Computed values

Within r2SCAN, Cd2GeSiP4 (I-4) is found to have a refractive indices for light polarised (across c) of 3.200 and a refractive indices for light polarised (along c) of 3.186.
Within r2SCAN, F4 Sr1 Zn1 (Cmc2_1) is found to have a refractive indices for light polarised (along a) of 1.525, a refractive indices for light polarised (along b) of 1.498 and a refractive indices for light polarised (along c) of 1.512. Experiment gives F4 Sr1 Zn1 (I41/a) a refractive index of 1.455 (at 589 nm, in the basal plane) and a refractive index of 1.446 (at 589 nm, along c).